Computed values

[PBEsol on rescaled r2SCAN geometries] Au [Fm-3m], unsupported (111) film with a thickness of 1.19 nm, made, conduction along [10-1] at 300 K, 5 atomic planes thick (remark: not checked against measurements): ballistic conductance per unit width = 14.3 G₀/nm, conductance per unit cross-section in the ballistic limit = 0.937 ×10¹⁵ S/m², ballistic conductance per area normalized to the bulk value = 1.02, bulk-normalized conductivity (CRTA, same τ as bulk) = 0.970
[r2SCAN+rVV10] Ni on W(100) in pseudomorphic registry, 3 ML film (remark: the slab's magnetism may be an artefact): Φ = 4.34 eV, closest film–substrate contact to W, first film layer = 2.55 angstrom, first-layer Bader charge per atom = -0.36 e, size of the outermost atomic layer's Hirshfeld spin moment, per atom = 1.09 μ_B, surface-layer d-band centre with respect to the Fermi level = -1.73 eV
[r2SCAN + harmonic transition-state theory] AlTi2C [P6_3/mmc], hydrogen interstitial migration, in the (001) plane, along the overall fastest direction, excluding tunneling, 1 bar H2 atmosphere, hypothetical dilute solution without compound formation (remark: not checked against measurements; beyond the dilute limit, so only a formal value): log10 permeability in atoms/(m·s) at 100 °C = 17.4, log10 permeability in atoms/(m·s) at 400 °C = 18.1
[DFT-HSE06] amorphous InGaZnO4 (remark: a learned potential made the glass): In contribution to the VBM = 2 %, Ga contribution to the VBM = 1 %, Zn contribution to the VBM = 12 %, O contribution to the VBM = 84 %
[RPBE + harmonic transition-state theory on rescaled r2SCAN geometries and vibrations] Cu [Fm-3m], nitrogen interstitial migration, p(NH3) = p(H2) = 1 bar, assuming a dilute solution and no compound formation (remark: the same calculation in r2SCAN missed its lab check on diffusivities): log10 permeability in atoms/(m·s) at 100 °C = -26.6, log10 permeability in atoms/(m·s) at 400 °C = -3.8, log10 permeability in atoms/(m·s) at 800 °C = 7.0
[HSE06 on r2SCAN+rVV10 geometries] vacuum-separated ZrO2 (001) slab containing 6 cation planes and constructed from the tetragonal structure (space group P42/nmc), bare surfaces, 1 × 2 lateral supercell, indices for lattice parameters 3.6, 3.6 and 5.2 Å (remark: this method missed its lab check; the k-mesh can miss a band edge): ionisation energy from the bulk band edge (mean of both faces) = 8.85 eV
[scalar-relativistic PBE0] an isolated pair of neutral Zr and Ag atoms, lowest electronic state found, relative to the separate atoms (remark: not checked against measurements): interaction energy at a separation of 2.2 Å = -0.299 eV, interaction energy at a separation of 2.4 Å = -1.195 eV
[DFT (LDA)] anatase TiO2:Sc,Mo (2 Sc and 1 Mo at Ti sites, 8-formula-unit cell), most stable configuration found, cell and ions fully relaxed, Cm symmetry (remark: not checked against measurements): calculated band gap = 1.91 eV
[DFT-HSE06] carbon dangling bond back-bonded to three silicon atoms near the interface of SiO2 on the polar basal faces of 4H-SiC (model #3), depth 0.9 Å in the 4H-SiC, SiO2 on C-face (000-1), interface 2 (remark: one site in one model; one charge is only metastable; this method failed its lab check): E(+1/0) − E_V in terms of the 4H-SiC valence band edge = -0.23 eV
[r2SCAN-D4//ωB97X-D3(BJ)] appearance of H⁺ from gaseous InH3(OH2) under electron impact (co-products: InH2(OH2) + 2 e⁻) (remark: not checked against measurements): reaction threshold energy from thermochemistry at 0 K = 16.61 eV
[DFT-PBEsol] tetragonal (P42/nmc) Hf0.5Zr0.5O2 with La on 18.8% of the cation sites and compensating vacancies on 4.69% of the O sites, stress-free, one quasi-random Hf13Zr13La6O61 cell (remark: not checked against measurements; the tetragonal cell is distorted, and is tetragonal only on average; nearer to cubic than to tetragonal): calculated band gap (counting any defect levels) = 3.54 eV
[ωB97M-V//ωB97X-D3(BJ)] gas-phase dissociative ionization e⁻ + InBr3(thf) → InBr3⁺ + THF + 2 e⁻, thf: tetrahydrofuran (remark: not checked against measurements): reaction threshold energy from thermochemistry at 0 K = 11.31 eV
[DFT (LDA)] 3-layer MoSe2 slab with the stacking sequence AbA BcB AbA, anion positions in capital letters, lowest atomic plane first (remark: not checked against measurements): van der Waals gap between the facing atomic planes of layers 1 and 2 from the bottom = 3.040 angstrom, van der Waals gap between the facing atomic planes of layers 2 and 3 from the bottom = 3.040 angstrom
[r2SCAN with a full core hole] amorphous In-Ga-Zn oxide (In:Ga:Zn = 4:1:1), O atom (of a hydroxyl; neighbours In at 2.22 Å (which has 6 O), In at 2.28 Å (5 O), In at 2.30 Å (5 O); H at 1.007 Å; 1.01 Å from the defect) at interstitial H (charge +1; as a hydroxyl; nearest metals In at 2.7 Å, Ga at 2.7 Å, In at 2.7 Å, In at 2.8 Å and In at 2.9 Å), 1 eV broadening, energy scale calibrated to ZnO's measured peak (remark: not checked against measurements; a learned potential made the glass): O K-edge XANES peak height (absolute cross section, peak 1 of 2) = 0.91 Mb, O K-edge absorption cross section at the 2nd of 2 peaks = 1.12 Mb
[r2SCAN+rVV10] dicobalt hexacarbonyl tert-butylacetylene adsorbed on α-quartz SiO2(0001) with 9.7 geminal silanols per nm², coverage 0.70 per nm², intact (remark: this method missed its lab check): E_ad (negative values indicate attraction to the surface) = -0.81 eV
[ωB97X-D3(BJ)] gaseous GeBr2I2⁺, doublet, cation of: dibromodiiodogermane: centre-to-ligand Ge–Br distance = 2.221 angstrom, centre-to-ligand Ge–I distance = 2.510 angstrom, ∠Br–Ge–Br = 117 degrees, Br–Ge–I angle = 114 degrees, ∠I–Ge–I = 79 degrees
[r2SCAN-D4//ωB97X-D3(BJ)] the gas-phase dissociation SbH2Ph → SbH2 + Ph (remark: not checked against measurements): bond dissociation energy at 0 K = 2.56 eV
[ωB97M-V//ωB97X-D3(BJ)] gas-phase dissociation SnH2Me2⁻ → SnH2Me + CH3⁻ (remark: not checked against measurements; the ion is at best metastable): dissociation energy D_0 = 2.16 eV
[optB88-vdW//r2SCAN+rVV10] clean Mo(110), reaction Mo(PhEt)2 → C16H19Mo* + H* (by C-H scission; Mo(PhEt)2 = bis(ethylbenzene)molybdenum) at a full inhibitor layer of butanethiol (bound by BuSH → C4H9S* + ½ H2; 5.9 per nm²), less one molecule per cell,, 1.54 nm² supercell (remark: not checked against measurements; a structure isn't fully relaxed): reaction energy with the products still adsorbed, referenced to the separated reactants = 0.35 eV
[HSE06 on r2SCAN geometries] a-In–Ga–Zn–O with cation ratio In:Ga:Zn = 1:3:6, Zn atom (bonded to 4 O; 3.62 Å from the defect) at an O vacancy holding one H (charge +1; as H on metal; the missing O was bonded to 2 Ga and 1 Zn; nearest metals Ga at 1.8 Å, Zn at 2.3 Å, Ga at 2.3 Å, Zn at 3.1 Å and Ga at 3.1 Å) (remark: such values missed their lab check; a learned potential made the glass; the sign means little, as η is near 1): C_Q (e²qQ/h) of ⁶⁷Zn = 18.9 MHz
[scalar-relativistic Hartree-Fock] an isolated pair of neutral C and Ti atoms, lowest electronic state found, relative to the separate atoms (remark: not checked against measurements): interaction energy at a separation of 0.8 Å = 62.23 eV, interaction energy at a separation of 0.9 Å = 35.29 eV, interaction energy at a separation of 1 Å = 20.24 eV, interaction energy at a separation of 1.1 Å = 11.86 eV, interaction energy at a separation of 1.2 Å = 6.858 eV, interaction energy at a separation of 1.3 Å = 3.969 eV
[DFT-HSE06] B4 ZnO, zinc vacancy next to copper substituting for zinc (V_Zn–Cu_Zn), most stable geometry for each charge state (remark: not checked against measurements): relaxation volume in charge state -2 with the Fermi level at the valence band maximum = 1.8 Å^3, relaxation volume in charge state -2 with the Fermi level at the conduction band minimum = -3.4 Å^3, linear strain dependence of the formation energy under in-plane biaxial tension on (001), defect charge -2, Fermi level pinned at the valence band edge = -16 meV/%, dE_f/dε for uniaxial stress ∥ [100] (ε > 0 in tension, q = -2, E_F = E_VBM, min. over orientations) = -12 meV/%, maximum strain derivative of the defect formation energy over orientations, uniaxial tension along [100], charge state -2, Fermi level at the VBM = -1 meV/%
[ωB97X-D3(BJ)] gaseous P(NH2)2⁻, singlet, anion of: diamidophosphorus: zero-point energy = 1.414 eV, lowest harmonic wavenumber ν̃_min = 278 cm⁻¹, highest harmonic frequency ω_max = 3572 cm⁻¹
[B2GP-PLYP-D3(BJ)//ωB97X-D3(BJ)] gaseous AlH, name: aluminium monohydride (remark: not checked against measurements; more diffuse functions might bind the anion more): electron affinity (adiabatic) = 0.12 eV, vertical photodetachment energy of the anion = 0.11 eV
[r2SCAN with HSE06 band edges] ceria (CeO2) [Fm-3m], arsenic interstitial defect (As_i) (remark: a lower state may be missing; r2SCAN misplaces the host's 4f levels; an unsure finite-size correction; the host's gap may be too narrow): (3+/5+) charge transition level above the VBM = 1.30 eV, (3+/5+) charge transition level below the CBM = 2.33 eV
[optB88-vdW//r2SCAN+rVV10] clean W(110), reaction [O]* + Mo(CO)6 → [O]Mo(CO)5* + CO at a full inhibitor layer of CF3COOH (bound by CF3COOH → C2OF3* + O* + ½ H2; 3.4 per nm²), 1.48 nm² supercell (remark: not checked against measurements): reaction energy with the products still adsorbed, referenced to the separated reactants = 0.36 eV, overall reaction energy, separated reactants to separated products = 0.95 eV
[PBEsol (partly with r2SCAN force constants) + T-matrix and Boltzmann transport] c-BN, indium substituting for boron (In_B), neutral charge state (remark: the same calculation in r2SCAN missed its lab check; from a small supercell, whose images affect the defect strongly): phonon thermal conductivity at room temperature and a defect density of 1 × 10¹⁷ cm⁻³ = 861 W/mK, lattice thermal conductivity κ_L (300 K, 1e18 defects/cm³) = 822 W/mK, phonon thermal conductivity at room temperature and a defect density of 1 × 10¹⁹ cm⁻³ = 668 W/mK, κ_L at room temperature with 1 × 10²⁰ defects/cm³ = 310 W/mK, κ_ph (T = 300 K, n_def = 1 × 10²¹ cm⁻³) = 77.6 W/mK
[harmonic transition-state theory on optB88-vdW//rev-vdW-DF2] elementary step cyclo[CCHCHCHCH]* → cyclo[CCCHCHCH]* + H* on the Co/Si-terminated CoSi(100) surface (remark: the same calculation in rev-vdW-DF2 missed its lab check on barriers): log10 of the forward rate coefficient in s⁻¹ at 200 °C = 5.3, log10 of the forward rate coefficient in s⁻¹ at 300 °C = 6.6, log10 of the forward rate coefficient in s⁻¹ at 400 °C = 7.6, log10 k_b (s⁻¹ per site, unit coverages) at 300 °C = 11.4
[r2SCAN on r2SCAN+rVV10 geometries] amorphous SiO2 with one OH group to six Si (modelled as Si36O75H6), reaction Si-O + HCl → Si-Cl + H-O of one molecule with one Si-O bond, mean over 3 typical bonds (remark: barely checked against measurements; the glass is a bond-switching model; probably about 0.2 eV too low, to judge by coupled cluster on molecules; at some sites the attacked bond doesn't fully break): activation energy E_a from the lowest-energy pre-reaction state at the bond = 1.85 eV
[rev-vdW-DF2//r2SCAN+rVV10] Ag(111) + 3.5 F nm⁻² (terrace), etch step *AgF + *F → AgF2(g) (the Ag is an adatom, and takes F from the terrace), 1.15 nm² surface cell (remark: not checked against measurements; a lower path may exist): activation energy = 0.11 eV, backward barrier from the adsorbed product state = 0.27 eV
[ωB97M-V//ωB97X-D3(BJ)] gaseous CoCp(CO), name: carbonyl(cyclopentadienyl)cobalt: IP_vert = 7.47 eV
[PBEsol (partly with r2SCAN force constants) + T-matrix and Boltzmann transport] diamond cubic Si [Fd-3m], aluminum interstitial defect (Al_i), charge state +1, free-carrier scattering neglected (remark: the same calculation in r2SCAN missed its lab check on dopants that give free carriers; from a small supercell, whose images affect the defect strongly): number density of defects degrading the 300 K lattice thermal conductivity by 10% = 1.5e+19 cm^-3, number density of defects degrading the 300 K lattice thermal conductivity by 50% = 3e+20 cm^-3